crystal  system  theory  remark  site-averaged gadolinium effective coordination number  mean Gd bond distance [Å]  mean QTAIM charge of Gd [e]  distance between the two closest Gd atoms [Å]  shortest Gd–V_O distance [Å]  mean change of the bond vectors well away from the dopants [Å]
isolated slab with 6 metal-atom layers built from bulk P42/nmc ZrO2 in the (101) orientation  hkl for a 3.6 × 3.6 × 5.2 Å cell, adsorbate-free, 2 Zr → Gd substitution + 1 O vacancy per 45 Å² cell, Gd in cation layer 1 from the surface  r2SCAN+rVV10  not checked against measurements  6.6  2.359  2.14  3.54  4.05  0.04